Simulation summary

| crystal | space group | case | method | result |
|---|---|---|---|---|
| MgInSb | P4/nmm | - | HSE06 | theoretical band gap 0.00 eV |
| fluorite-type H$_2$La | - | - | r2SCAN | resistivity at 300 K of a square wire 8 nm wide in r2SCAN 37.2 μΩ cm |
| Cd$_4$SSe$_3$ | P-43m | temperature: 300 | r2SCAN | lattice thermal conductivity along c at 300 K by the Boltzmann equation in r2SCAN 7.21 W/(m K) |
| Ru$_3$Sb$_2$Zr$_2$ | R3m | gap: HSE06, wavelength: 450, period: 100, width: 30, height: 150 | r2SCAN with the gap of HSE06, with independent particles | film's refractive index n at 450 nm 4.72; film's extinction coefficient k at 450 nm 2.43 |